r²SCAN ΔSCF on r²SCAN+rVV10 geometries gives a C atom (bonded to O and 3 C) of intact adsorbed tBuOH on amorphous HfO2 with 6.7 OH groups/nm² (adsorbate coverage of 0.84 per nm²) (remark: not checked against measurements; one small patch, and a learned potential made the glass) a core-level C 1s binding-energy shift (relative to C bonded to O and 3 C in gaseous tBuOH) of -0.32 eV, an initial-state part of the C 1s shift (relative to C bonded to O and 3 C in gaseous tBuOH) of 0.84 eV and a final-state (screening) part of the C 1s shift (relative to C bonded to O and 3 C in gaseous tBuOH) of -1.16 eV.

HSE06 ΔSCF on r²SCAN+rVV10 geometries predicts that a C atom (bonded to 2 H, N and C; one of 6 alike) of intact adsorbed Al(NEt2)3 on hydroxylated α-cristobalite SiO2(101) (single silanols, 4.9 OH/nm²) (adsorbate coverage of 0.61 per nm²) (remark: not checked against measurements; at best metastable, as a reacted form is lower) has a core-level C 1s binding-energy shift (relative to C bonded to 2 H, N and C in gaseous Al(NEt2)3) of -0.07 eV.

r²SCAN ΔSCF on r²SCAN+rVV10 geometries predicts that a C atom (in CH3; bonded to 3 H, and to Al of the surface) of reacted GaMe3 (split into C2H6Ga (on O) and CH3 (on Al)) on bare amorphous Al2O3 (coverage 0.90 per nm²) (remark: not checked against measurements; one small patch, and a learned potential made the glass; other products may be lower) has a C 1s core-level shift relative to C bonded to 3 H and Ga in gas-phase GaMe3 of -0.78 eV, a carbon 1s initial-state core-level shift relative to C bonded to 3 H and Ga in gaseous GaMe3 of -0.14 eV and a final-state (screening) contribution to the C 1s core-level shift relative to C bonded to 3 H and Ga in gaseous GaMe3 of -0.64 eV.